| Formula | Space group | System | Functional | Remark | Surface energy per unit area [J/m^2] |
|---|---|---|---|---|---|
| Sn2SbAs | R-3m | (01-12) surface | r2SCAN+rVV10 | perhaps lowered by a distortion | 0.50 |
| CuBeO2 | P42/mmc | (100) surface | r2SCAN+U | may be polar | 1.55 |
| Al2La3O7 | I4/mmm | (102) surface plane | r²SCAN | - | 1.34 |
| NdNa5O4 | Immm | (015) surface plane | r²SCAN | - | 0.57 |
| Be6Mo6WB8 | P63/m | (11-20) surface plane | r²SCAN | - | 2.93 |
| VNi2Be | P63/mmc | (0001) surface, no spin | GGA-PBEsol | - | 2.65 |
| TiAlAcSrO6 | P4/nmm | (211) surface plane | r²SCAN | - | 1.43 |
| Cd4GeS6 | Cc | (001) surface | r²SCAN | - | 0.46 |